formula, system, theory, remark, electron affinity [eV]
yttrium triiodide, 2D slab, PBEsol+U, -, 3.83
HfS6Sn2, 2D slab, r2SCAN, -, 5.58
BiSbTe3, "2D slab, +1% uniaxial strain along a shortest lattice vector", HSEsol, -, 4.39
lead diiodide, "2D slab, +0.5% biaxial strain in its plane", PBEsol, -, 3.92
WMoS3Se, "sheet, +1% uniaxial strain in its plane, at right angles to a shortest lattice vector", revTPSS, doubtful, 4.28
tin(II) selenide, "2D slab, +6% biaxial strain in its plane", LDA, -, 4.02
BiSb3SeTe5, "2D slab, +4% uniaxial strain in its plane, at right angles to a shortest lattice vector", rSCAN, doubtful, 4.53
BiInSnTe4, "2D slab, +3% uniaxial strain along a shortest lattice vector, other dimensions held", AM05, doubtful, 4.71
CrPS4, sheet, PBEsol, -, 5.03
S4SeTeZr3, 2D slab, HSE06@PBE, -, 4.66
Ge2SeTe, "2D slab, +1.5% uniaxial strain along a shortest lattice vector", HSE06, doubtful, 3.51
In3GaTe4, "sheet, +1.5% uniaxial strain along a shortest lattice vector", rSCAN, -, 4.17
Pt3S2Se2Te2, "2D slab, +1% biaxial strain in its plane", PBEsol, -, 4.36
As5P, "2D slab, +3% biaxial strain in its plane", r2SCAN, doubtful: it relaxed to a cell whose proportions differ from the given one's by over 8%, 3.84
HfSe8Ti2Zr, "2D slab, +0.5% uniaxial strain in its plane, at right angles to a shortest lattice vector", MS2, -, 5.33
magnesium diiodide, 2D slab, MS2, -, 2.50